Compound; Case; Theory; Remark; Vertical charge transition level above the Si0.75Ge0.25 VBM (charge -1 → -2) [eV]; Reorganization energy in the final charge state, q = -1 → -2 [eV]; Vertical charge transition level above the Si0.75Ge0.25 VBM (charge -2 → -1) [eV]; Reorganization energy in the final charge state, q = -2 → -1 [eV]; Mass-weighted atomic displacement on charge capture or emission, ΔQ (-1/-2) [amu^½ Å]
near-interface Ge vacancy in SiO2/Si0.75Ge0.25(110) (Si0.75Ge0.25 pseudomorphic to Si); 2.9 Å into the Si0.75Ge0.25 from interface 1, at a site bonded to 1 Ge + 3 Si; HSE06; "one site in one model; this method missed its lab check; includes rebonding"; 1.09; 0.32; 0.59; 0.18; 6.2